{"formula": "MgO (magnesium monoxide)", "case": "Mn_Mg center, charge 0, spin 5/2, about Oh symmetry, nucleus: Mn with 6 O at 2.16 Å, part of the defect and with the most spin", "xc": "DD-PBE0 on HSE06 geometries", "remark": "not checked against measurements", "CQ(⁵⁵Mn) [MHz]": 0.00}
{"formula": "cubic diamond (C)", "case": "Mn on C's site, charge 0, spin 1/2, about D2d symmetry, nucleus: Mn with 12 C at 1.76 to 2.57 Å, part of the defect and with the most spin", "xc": "r²SCAN on HSE06 geometries", "remark": "not checked against measurements", "CQ(⁵⁵Mn) [MHz]": 75.8}
{"formula": "3C-carborundum", "case": "Mn_Si center, 3C polytype, charge -2, spin 5/2, about Td symmetry, nucleus: Mn with 4 C at 2.06 Å, part of the defect and with the most spin", "xc": "hybrid DFT (HSE06)", "remark": "not checked against measurements", "CQ(⁵⁵Mn) [MHz]": 0.00}